{"formula": "dissociation of adsorbed CH3CH(CH2)CH3 into CH3C(CH2)CH3* and H* on Al-terminated Al3Ta(110)", "xc": "RPBE//rev-vdW-DF2", "remark": "not checked against measurements", "reaction energy (each species adsorbed separately) [eV]": 0.80}
{"formula": "missing gallium atom with added H near the interface of amorphous Al2O3 on amorphous InGa3Zn2O8", "case": "2.2 Å into the amorphous InGa3Zn2O8 from interface 1", "xc": "HISS", "remark": "one site in one model; includes a wider rearrangement of the stack; the defect moves or rebonds away from this site; not checked against measurements", "binding energy (positive if bound) relative to a free H atom (charge -1 before and after) [eV]": 4.05}
{"formula": "a shorted capacitor of wurtzite AlN (0001) between Al(111) electrodes", "case": "6 cation planes thick, fcc Al strained to fit the film, abrupt single-domain model", "xc": "PBEsol on r2SCAN+rVV10 geometries", "remark": "the same calculation in HSE06 missed its lab check; the film is so thin that its interfaces distort its middle; an electrode reconstructed", "electron barrier (interface that the polarization points away from) [eV]": 1.83, "electron barrier (interface that the polarization points toward) [eV]": 1.91, "hole barrier (interface that the polarization points away from) [eV]": 2.39, "hole barrier (interface that the polarization points toward) [eV]": 2.31}
{"formula": "adsorbed CH3C(CH2)CH2 on Ru(10-11)", "xc": "RPBE//rev-vdW-DF2", "remark": "the same calculation in rev-vdW-DF2 missed its lab check", "formation energy (against CH4(g) and H2(g)) [eV]": 3.47}
{"formula": "the gas-phase reaction W((CH3)3CN)2(N(CH3)2)2 → W(CH3C(CH3)N)((CH3)3CN)(N(CH3)2)2 + CH3", "xc": "a collision-limit estimate on ωB97M-V//PBE0-D3(BJ) with Lindemann falloff", "remark": "not checked against measurements", "log10 of an upper bound on the rate constant in s⁻¹ (300 °C, in 100 Pa of N2)": -6.7}
{"formula": "ZrO2 (Pca2₁)", "case": "(111) film at -2% biaxial strain, uniform polarization reversal through the tetragonal structure", "xc": "DFT (LDA)", "remark": "not checked against measurements", "switching barrier [meV per formula unit]": 32.2, "spontaneous polarization (half the charge switched along c) [μC/cm²]": 60.5}
{"formula": "gas-phase reaction RhCp(CO)2 → RhCp(CO) + CO", "xc": "a collision-limit estimate on PBE0-D3(BJ)", "remark": "not checked against measurements; a ground state's spin is unsure", "log10 of an upper bound on the high-pressure rate constant in s⁻¹ (200 °C)": -8.3, "log10 of an upper bound on the high-pressure rate constant in s⁻¹ (300 °C)": -3.7, "log10 of an upper bound on the high-pressure rate constant in s⁻¹ (400 °C)": -0.5}
{"formula": "c-boron phosphide", "case": "Al interstitial (Al_i), charge +3, no free-carrier scattering, 1e20 defects/cm³, 300 K, relaxation-time approximation", "xc": "PBEsol (partly with r2SCAN force constants) + T-matrix and Boltzmann transport", "remark": "the same calculation in r2SCAN missed its lab check on dopants that give free carriers; from a small supercell, whose images affect the defect strongly", "phonon frequency (below which 50% of the heat is carried) [THz]": 3.6, "phonon mean free path (below which 50% of the heat is carried) [nm]": 890}
{"formula": "surface reaction SiF2I2_ads → SiF2I_ads + I_ads on NiSi(111), Ni/Si termination", "xc": "harmonic transition-state theory on r2SCAN+rVV10//rev-vdW-DF2", "remark": "the same calculation in rev-vdW-DF2 missed its lab check on barriers", "log10 of the forward rate constant in s⁻¹ (200 °C)": 9.8, "log10 of the forward rate constant in s⁻¹ (300 °C)": 10.4, "log10 of the forward rate constant in s⁻¹ (400 °C)": 10.8, "log10 of the backward rate constant in s⁻¹ (300 °C, per site at unit coverages)": -6.0, "log10 of the reaction probability per collision from the gas (300 °C)": -1.6}
{"formula": "surface reaction Ta(CH3)3Cl2* + SiH3* ⟶ Ta(CH3)3Cl* + SiH3Cl* on the Si-terminated TaSi2(10-12) slab", "xc": "rev-vdW-DF2", "remark": "this method missed its lab check; further bonds break past the saddle", "activation barrier from the separately adsorbed reactants [eV]": 1.39}
{"formula": "(110) RuAl with 4.0 F nm⁻² on its terrace", "case": "etch step *AlF2 + *F → AlF3(g) (the Al is an adatom, and takes F from the terrace), 1.00 nm² cell", "xc": "transition-state theory on RPBE//r2SCAN+rVV10", "remark": "not checked against measurements; its electronic state is in doubt; r2SCAN+rVV10's magnetism here may be an artefact; the products lie above the transition state", "log10 of the rate constant of crossing the barrier in s⁻¹ (25 °C)": 7.8, "log10 of the rate constant of crossing the barrier in s⁻¹ (250 °C)": 10.1, "log10 of the rate constant of crossing the barrier in s⁻¹ (600 °C)": 11.2}
{"formula": "InGaZnO4 (amorphous, quench rate = 3 K/ps)", "case": "Zn atom (neighbours O at 1.90, 1.94 and 1.98 Å; nearest metal In at 2.93 Å; 2.08 Å from the defect) at an O vacancy (charge +1; the missing O was bonded to 1 Ga and 3 Zn; nearest metals Ga at 1.9 Å, Zn at 2.1 Å, Zn at 2.8 Å, Zn at 3.1 Å and Ga at 3.3 Å)", "xc": "LAK on r2SCAN geometries", "remark": "not checked against measurements; a learned potential made the glass; it may ionize in a larger cell; the isotropic part lacks core polarization; this form is never the stable one in HSE06", "isotropic ⁶⁷Zn hyperfine coupling [MHz]": 31.0, "principal ⁶⁷Zn hyperfine value (smallest in size) [MHz]": 27.0, "principal ⁶⁷Zn hyperfine value (middle in size) [MHz]": 29.9, "principal ⁶⁷Zn hyperfine value (largest in size) [MHz]": 36.1}
{"formula": "hydroxylated m-HfO2(-111) with terminal and bridging OH coverages of 2.3 and 2.3 nm⁻²", "case": "surface O atom (bonded to 2 Hf, and to Hf of the adsorbate; 0.7 Å below the adsorbate-free surface's top heavy atom) beside the adsorbed product of the step O-H* + O-Hf(OMe)3* → (O)2Hf(OMe)2* + MeOH (earlier: Hf(OMe)4 monomer binds at O-H and loses OMe as MeOH), coverage 0.76 per nm²", "xc": "r2SCAN+rVV10", "remark": "the product may have lower forms", "shortest bond length O-Hf [Å]": 2.11, "longest bond length O-Hf [Å]": 2.13, "bond length O-Hf (to the adsorbate) [Å]": 2.05}
{"formula": "B-tantala", "case": "Na atom occupying a Ta lattice site (Na_Ta)", "xc": "DD-RSH-CAM", "remark": "this charge state isn't settled", "distance from the Na atom to its nearest neighbour, O (charge -1) [Å]": 2.14, "displacement of the Na atom from the lattice site (charge -1) [Å]": 0.28, "distance from the Na atom to its nearest neighbour, O (charge -3) [Å]": 2.14, "displacement of the Na atom from the lattice site (charge -3) [Å]": 0.14, "distance from the Na atom to its nearest neighbour, O (charge -4) [Å]": 2.11, "displacement of the Na atom from the lattice site (charge -4) [Å]": 0.10}
{"formula": "beta-gallium(III) oxide", "sg": "C2/m", "case": "O–O complex (O_i–O_i), charge -1, spin 1/2, about Ci symmetry, nucleus: Ga with 6 O at 1.92 to 2.08 Å, 4.4 Å from the atom with the most spin, mean of 2 alike", "xc": "hybrid DFT (HSE06)", "remark": "this charge is never the stable one; the isotropic part lacks core polarization", "isotropic ⁶⁹Ga hyperfine coupling a [MHz]": 5.68, "axial ⁶⁹Ga hyperfine coupling b (A∥ = a + 2b) [MHz]": 0.98}
{"formula": "one Al atom on free-standing graphene with a single C vacancy under 6% biaxial tensile strain", "xc": "r2SCAN+rVV10", "remark": "this method missed its lab check", "binding energy (at its deepest site, against the free atom, positive if bound) [eV]": 7.95, "energy relative to bulk Al (at its deepest site) [eV]": -4.22, "energy relative to an adatom on the pristine sheet (at its deepest site) [eV]": -6.42}